DFT results

rVV10 predicts that CaClI in C2/m, No. 12 has a ΔH_f of -2.31 eV atom⁻¹.